| crystal | system | functional | remark | q(E_F = E_VBM), Si [e] | q(E_F = E_C), Si [e] |
|---|---|---|---|---|---|
| interstitial H near the SiO₂/Si(111) interface | 2.5 Å into the Si from interface 2, bonded to 2 Si at charge +1, bonded to 1 Si at charge -1 | hybrid DFT (HSE06) | one site in one model; shallow levels aren't counted | 1 | -1 |